Computed values

Task: estimate the r²SCAN+rVV10 result for the reaction O-H* + HfCl4 → O-HfCl3* + HCl at a full inhibitor layer of (dimethylamino)trimethylsilane (bound by SiMe3(NMe2) + H* → SiC3H9* + C2H7N; 2.5 per nm²) on α-cristobalite SiO2(101) with 4.9 single silanols per nm² (1.63 nm² cell) (remark: not checked against measurements).
Answer: ΔE, separated reactants → adsorbed products 0.29 eV and energy of the separated products relative to the separated reactants 0.54 eV

Task: estimate the r²SCAN+rVV10 result for the reaction [C4H9S]* + HfI4 → I* + [C4H9S]HfI3 at a full inhibitor layer of butanethiol (bound by BuSH → C4H9S* + ½ H2; 6.1 per nm²), less one molecule per cell, on bare (110) face of tungsten (1.48 nm² cell) (remark: not checked against measurements; the reference layer relaxed to a lower form).
Answer: ΔE, separated reactants → adsorbed products -0.26 eV and energy of the separated products relative to the separated reactants 1.04 eV

Task: estimate the HSE06-D3(BJ)//r²SCAN+rVV10 result for the reaction MoO2Cl2 → MoO2Cl* + Cl* (with one of the surface's O pulled off it and onto the Mo in the product's settled form) on non-crystalline HfO2 with an areal fluorine density of 6.7 atoms nm⁻² (1.19 nm² cell) (remark: not checked against measurements; one patch of a glass that a learned potential made; the slab has a lower form).
Answer: energy of the adsorbed products relative to the separated reactants, with surface annealing -2.12 eV

Q: What does rev-vdW-DF2//r²SCAN+rVV10 give for the reaction O-H* + HfCl4 → O-HfCl3* + HCl at a full inhibitor layer of 3-hexyne (bound by hexyne + H* → C6H11*; 3.1 per nm²), less one molecule per cell, on TiN(111) surface with a full O monolayer at bulk-continuation N sites, one in three O present as O-H (1.62 nm² cell) (remark: not checked against measurements)?
A: The ΔE, separated reactants → adsorbed products is -0.48 eV and the energy of the separated products relative to the separated reactants is -0.13 eV.

Q: What does rev-vdW-DF2//r²SCAN+rVV10 give for the reaction Ru(EtCp)2 → C14H17Ru* + H* (by C-H scission; Ru(EtCp)2 = bis(ethylcyclopentadienyl)ruthenium) at a full inhibitor layer of 1-hexene (bound by BuCHCH2 → C6H11* + ½ H2; 2.7 per nm²), less one molecule per cell, on bare (111) face of copper (1.48 nm² cell) (remark: not checked against measurements)?
A: The ΔE, separated reactants → adsorbed products is -0.50 eV.

Q: What does rev-vdW-DF2//r²SCAN+rVV10 give for the reaction C4H10O3P* + H2 → BuPO3H2 + H* at a full inhibitor layer of butylphosphonic acid (bound by BuPO3H2 + H* → PC4H10O3* + H2; 5.1 per nm²) on Si(100)-(2×1), with one H on each dimer atom (1.18 nm² cell) (remark: r2SCAN+rVV10 missed its lab check on layers' densities and losses)?
A: The energy of the separated products relative to the separated reactants is 1.44 eV.

Task: estimate the r²SCAN+rVV10 result for the reaction 2 SiC4H11O3* → Si2C4H13O6* + C4H9* at a full inhibitor layer of butyltrihydroxysilane (bound by Si(nBu)(OH)3 → SiC4H11O3* + ½ H2; 5.2 per nm²) on bare Mo(110) (1.54 nm² cell) (remark: this method missed its lab check on layers' densities and losses; the products may lie far above their lowest places).
Answer: reaction energy with products adsorbed 1.93 eV

Q: What does optB88-vdW//r²SCAN+rVV10 give for the reaction C3H7O* + H2 → iPrOH + H* at a full inhibitor layer of isopropanol (bound by iPrOH → C3H7O* + ½ H2; 3.8 per nm²) on bare (0001) face of ruthenium (1.57 nm² cell) (remark: r2SCAN+rVV10 missed its lab check on layers' densities and losses)?
A: The ΔE, separated reactants → adsorbed products is -0.23 eV, the energy of the separated products relative to the separated reactants is 0.52 eV and the gaseous product desorption energy is 0.75 eV.